Nb8 Re1 (1 0 0) (space group I4/mmm, No. 139) was studied in DFT (r2SCAN), where its work function equals 3.71 eV. Within r²SCAN+rVV10, Ge1 Sn1 Tb1 (0 1 0) (space group Cmcm, No. 63) is found to have a work function of 4.32 eV. Te2 Ti3 (0 0 1) (space group I4/mmm, No. 139) was studied in r²SCAN+rVV10, where its work function equals 4.14 eV. Within r²SCAN+rVV10, Rh2 Y1 (10$\bar{1}$2) (space group P6$_3$/mmc, No. 194) is found to have a work function of 3.51 eV. Nb1 Se4 Zr1 (0 0 1) (space group P2/m, No. 10) was studied in rev-vdW-DF2, where its work function equals 5.31 eV. The (112) surface of WMo (space group Cmmm) was studied in DFT (r2SCAN), where its work function equals 4.36 eV. Cu2 Sn2 Sr1 (2 0 $\bar{1}$) (space group C2/m, No. 12) was studied in DFT (r2SCAN), where its work function equals 2.90 eV. Within r²SCAN+rVV10, cubic perovskite KBiO$_3$ (1 0 0) (space group Pm$\bar{3}$m, No. 221) is found to have a work function of 5.24 eV.